First-principles data

Crystal, Space group, System, Functional, Remark, Result
Mo15Sn2Se19, R-3c, "-3% biaxial strain in the (0001) plane, other dimensions held", PBEsol, -, frequency of the lowest Γ-point optical mode (negative values denote imaginary frequencies) 30.44 cm-1
In₂NiIr₂CrTi₂, #115, -, PBEsol, -, frequency of the lowest Γ-point optical mode (negative values denote imaginary frequencies) 57.47 cm-1
CoAu2Ga2, P3m1, -, PET-OMat-S (machine-learned potential), -, frequency of the lowest Γ-point optical mode (negative values denote imaginary frequencies) 64.93 cm-1
ZrSiSe, P4/nmm, -, PET-OMAD-S (machine-learned potential), -, frequency of the lowest Γ-point optical mode (negative values denote imaginary frequencies) 109.1 cm-1
β-uranium disilicide, -, -, LDA, -, frequency of the lowest Γ-point optical mode (negative values denote imaginary frequencies) 192.2 cm-1
lithium aluminum disulfide, #122, -, LDA, -, frequency of the lowest Γ-point optical mode (negative values denote imaginary frequencies) 128.1 cm-1
CuHf₆Te₂, #189, -, PET-MAD-S 1.6 (machine-learned potential), -, frequency of the lowest Γ-point optical mode (negative values denote imaginary frequencies) 76.64 cm-1
Cu₃V, #194, -, PBEsol, not the ground state, frequency of the lowest Γ-point optical mode (negative values denote imaginary frequencies) 97.82 cm-1
Pb5ZnSe6, C2/m, -, PET-OMat-S (machine-learned potential), -, frequency of the lowest Γ-point optical mode (negative values denote imaginary frequencies) -72.83 cm-1
RhLi₄O₄, #87, -, SevenNet-l3i5 (machine-learned potential), -, frequency of the lowest Γ-point optical mode (negative values denote imaginary frequencies) 205.3 cm-1
Mn3Pb3Se5Te, P3m1, -, SevenNet-l3i5 (machine-learned potential), -, frequency of the lowest Γ-point optical mode (negative values denote imaginary frequencies) 25.40 cm-1
CrVB₄, #51, -, MACE-MPA-0 (machine-learned potential), -, frequency of the lowest Γ-point optical mode (negative values denote imaginary frequencies) 122.7 cm-1
Cs3RhF6, Fm-3m, -, PET-MAD-S 1.6 (machine-learned potential), -, frequency of the lowest Γ-point optical mode (negative values denote imaginary frequencies) -52.85 cm-1
CBr3F, Pnma, at 4.5 GPa, PET-OMAD-S+D3(BJ) (machine-learned potential), -, frequency of the lowest Γ-point optical mode (negative values denote imaginary frequencies) 38.03 cm-1
elemental tin, #12, -, PBEsol, -, frequency of the lowest Γ-point optical mode (negative values denote imaginary frequencies) 19.92 cm-1
Pd₄Nb₃Si₄, #71, -, MACE-MPA-0 (machine-learned potential), -, frequency of the lowest Γ-point optical mode (negative values denote imaginary frequencies) 80.97 cm-1
Nb3CuFe2, P4/mmm, -, SevenNet-l3i5 (machine-learned potential), doubtful: it relaxed to a cell whose proportions differ from the given one's by over 8%, frequency of the lowest Γ-point optical mode (negative values denote imaginary frequencies) -34.28 cm-1
GaCd₃In₄Zr₈, #139, -, PET-OMat-S (machine-learned potential), -, frequency of the lowest Γ-point optical mode (negative values denote imaginary frequencies) 84.40 cm-1
Cu₄GeSb₃, #221, -, r2SCAN, -, frequency of the lowest Γ-point optical mode (negative values denote imaginary frequencies) 26.10 cm-1
C₈H₇BrO₂, #2, -, r²SCAN+D3(BJ), -, frequency of the lowest Γ-point optical mode (negative values denote imaginary frequencies) 41.20 cm-1
CrW₄Nb₅, #123, -, SevenNet-l3i5 (machine-learned potential), -, frequency of the lowest Γ-point optical mode (negative values denote imaginary frequencies) 38.09 cm-1
C15 LaNi2, Fd-3m, -, optPBE-vdW, -, frequency of the lowest Γ-point optical mode (negative values denote imaginary frequencies) 94.94 cm-1
MnFe5Ni, R3m, -, MEAM (force field), -, frequency of the lowest Γ-point optical mode (negative values denote imaginary frequencies) 46.68 cm-1
Ni₂PtMn, #123, -, PBEsol, -, frequency of the lowest Γ-point optical mode (negative values denote imaginary frequencies) 161.7 cm-1
BiScCa₂O₆, #225, -, PBEsol, -, frequency of the lowest Γ-point optical mode (negative values denote imaginary frequencies) -237.3 cm-1
SnGeS₂Se₂, -, 2D sheet, PBEsol, -, frequency of the lowest Γ-point optical mode (negative values denote imaginary frequencies) 75.93 cm-1
MgGeO3, R32, -, rigid-ion Morse (force field), -, frequency of the lowest Γ-point optical mode (negative values denote imaginary frequencies) 188.3 cm-1
Cd₄Ag₅, #139, -, PET-OMAD-S (machine-learned potential), -, frequency of the lowest Γ-point optical mode (negative values denote imaginary frequencies) 77.72 cm-1
lead tungsten oxide, #141, -, SevenNet-0 (machine-learned potential), -, frequency of the lowest Γ-point optical mode (negative values denote imaginary frequencies) 44.73 cm-1
Na₂K₂PoS, #129, -, PBEsol, -, frequency of the lowest Γ-point optical mode (negative values denote imaginary frequencies) 21.56 cm-1; mean high-frequency relative permittivity 4.499; long-wavelength index of refraction (isotropic average) 2.121
C2As2F12N2Te4, P21/c, -, rVV10, -, frequency of the lowest Γ-point optical mode (negative values denote imaginary frequencies) 19.90 cm-1
Pt₅PdB₂, #71, -, MACE-MPA-0 (machine-learned potential), -, frequency of the lowest Γ-point optical mode (negative values denote imaginary frequencies) 42.66 cm-1